Calculated properties

formula  symmetry  case  functional  remark  formation enthalpy [eV]
monoclinic Al2Ga4P3Sb3  Pm  neutral Al on the Ga site (next to 3 P and 1 Sb), 24-atom cell, from the pure elements  HSE06  doubtful: it includes the strain energy of another functional's geometry  -0.34
SrCaGa4O8  Imm2  neutral Ca interstitial, 28-atom cell, from the pure elements  GGA-PBEsol  -  -0.97
GeSi13  Imm2  neutral Si vacancy (site 5 of 7), 70-atom cell, Ge-rich  HSE06  doubtful: it includes the strain energy of another functional's geometry  4.11
orthorhombic MnCaBaTe3  Cmcm  neutral Ca on the Ba site, 36-atom cell, from the pure elements  PET-OMat-S (machine-learned potential)  not the ground state  0.89
KHgC2N2I  Cmcm  neutral I vacancy, 28-atom cell, from the pure elements  vdW-DF3-opt1  doubtful: it includes the strain energy of another functional's geometry  3.09
tetragonal YLiB4H16  P-42m  neutral H vacancy (site 2 of 3), 44-atom cell, from the pure elements  r²SCAN  doubtful: it includes the strain energy of another functional's geometry  1.78
trigonal Sn4TaS7Se3  P3m1  neutral S self-interstitial, 45-atom cell, from the pure elements  HSE06+D3(BJ)  doubtful: it includes the strain energy of another functional's geometry  1.15
rhombohedral In4SnMgSe8  R3m  neutral In vacancy (6-fold site), 28-atom cell, from the pure elements  GGA-PBEsol  -  1.54
trigonal PdScSi  P31m  neutral Sc self-interstitial, 27-atom cell, from the pure elements  r2SCAN+SOC  doubtful: it includes the strain energy of another functional's geometry  3.40
cubic Mo5V3  Im-3m  neutral vanadium vacancy, 32-atom cell, Mo-rich  r2SCAN+SOC  -  3.67
LaNbO4  P2/c  neutral Cu interstitial, 24-atom cell, from the pure elements  GGA-PBEsol  -  3.33
tetragonal NiLaGeN  P4/nmm  neutral La vacancy, 32-atom cell, from the pure elements  r2SCAN+rVV10  -  5.24